PBEsol gives substitutional copper on the ruthenium site (Cu_Ru) in TiTa3RuCo7 intermetallic in R3m, No. 160 (1-in-4 replacement) a ΔE_sub of 0.52 eV.
HSE06 gives a (010) film of Co5Pt6Cu (about 11 Å thick ({110} on the underlying tetragonal axes), with Ni for the outermost Co) (remark: doubtful: the cells may be in different spin or electronic states, so their differences needn't come from the stated change) a DOS near E_F (about ±0.2 eV) of 0.279 states/eV per atom, a spin polarization near the Fermi level of -15.51 % and a maximum spin magnetic moment on a single atom of 2.445 μB.
PBEsol gives a (11-20) slab of thallium hexafluorogermanate (Tl2GeF6) in P-3m1, No. 164 (slab thickness = 8.7 Å) an IP of 7.80 eV.
SG4 gives the (110) surface of Y3Au2Ga in P4/mmm (5.0 Å film) (remark: doubtful: it includes the strain energy of another functional's geometry) a surface energy γ of 1.20 J/m².
MS-B86bl gives a neutral silver-site vacancy (V_Ag) in BaAg2Al2 intermetallic in I4/mmm, No. 139 (25-site supercell) a DOS near E_F (about ±0.4 eV) of 0.539 states/eV per atom.
PBEsol predicts that strontium scandium arsenide (SrScAs) in I4/mmm, No. 139 has a min. optical phonon freq. at Γ (imag. as negative) of 87.01 cm^-1.
BEEF-vdW predicts that a (11-20) slab of calcium zinc germanide (CaZnGe) in P63/mmc, No. 194 (slab thickness = 8.5 Å) has a CBM depth below vacuum of 3.62 eV.
PBEsol+SOC gives a (10-10) film of MgLaCu2 intermetallic (thickness ≈ 8 Å, Co substituted for the outermost Cu) a DOS near E_F (about ±0.2 eV) of 0.828 states/eV per atom, a maximum spin magnetic moment on a single atom of 0.902 μB and a maximum absolute site-resolved orbital moment m_orb of 0.058 μB.
rev-vdW-DF2 predicts that substitutional silver on the molybdenum site (Ag_Mo) in molybdenum diphosphide (MoP2) in Cmc21, No. 36 (1-in-12 replacement) has a DOS near E_F (about ±0.4 eV) of 0.239 states/eV per atom.
HSE06 predicts that substitutional niobium on the scandium site (Nb_Sc) in scandium nickel phosphide (ScNi2P2) in P-3m1, No. 164 (1-in-6 replacement) has a DOS near E_F (about ±0.4 eV) of 0.517 states/eV per atom.
PET-OMat-S (machine-learned potential) predicts that Au2HgSiSTe2Se in Cm, No. 8 has a formation energy from the elements of -0.12 eV atom⁻¹.
r2SCAN+SOC predicts that gold thallium sulfide (AuTlS2) in P4/mbm, No. 127 has a formation energy from the elements of -0.24 eV atom⁻¹.